Calculated properties

| Formula | Case | Theory | Remark | Result |
|---|---|---|---|---|
| Ge(111) surface with each topmost Ge atom bonded to one H atom | etch step (*Ge)3GeH + H2O(g) → (*Ge)2GeH(OH) + *GeH (H2O breaking the Ge-Ge back bond), 1.25 nm² supercell | r2SCAN+rVV10 | this method missed its lab check on barriers | activation barrier (from the adsorbed state) 1.96 eV; transition-state energy (relative to the separated reactants) 1.84 eV; reverse barrier 0.94 eV; overall barrier (largest rise from any state to a later one) 1.96 eV |
| clean TiN(100) | reaction Mo(PhEt)2 → Mo(PhEt)* + PhEt* (Mo(PhEt)2 = bis(ethylbenzene)molybdenum) at a full inhibitor layer of butanethiol (bound by BuSH → C4H9S* + ½ H2; 5.6 per nm²), less one molecule per cell,, 1.78 nm² surface unit cell | r2SCAN+rVV10 | not checked against measurements; from a constrained structure, not a true saddle; its electronic state is in doubt; the inhibitors move aside, over an unknown barrier; the reference layer relaxed to a lower form | activation barrier (from the adsorbed state) 8.47 eV |
| hydroxylated m-ZrO2(-111), bridging OH coverage 4.5 nm⁻² | reaction O-H* + RuCpEt(CO)2 → O-Ru(C5H5)(CO)2* + C2H6 (RuCpEt(CO)2 = dicarbonyl(cyclopentadienyl)(ethyl)ruthenium), 1.33 nm² surface unit cell | ωB97M-V//r2SCAN+rVV10 | r2SCAN+rVV10 missed its lab check on barriers; the saddle may be that of another motion | activation barrier (from the adsorbed state) 1.76 eV; transition-state energy (relative to the separated reactants) 0.80 eV |
| α-cristobalite SiO2(101) slab terminated by 4.9 single Si–OH groups per nm² of surface | etch step (*O)3SiCl + HF(g) + H2O(g) → (*O)2SiClF + *OH + H2O(g) (HF breaking the Si-O back bond, with H2O as the proton's relay), 1.63 nm² supercell | HSE06-D3(BJ)//r2SCAN+rVV10 | r2SCAN+rVV10 missed its lab check on barriers; a higher saddle may lie on the way; a lower path may exist | activation barrier (from the adsorbed state) 1.72 eV; transition-state energy (relative to the separated reactants) 0.40 eV; reverse barrier (from the adsorbed products) 0.53 eV |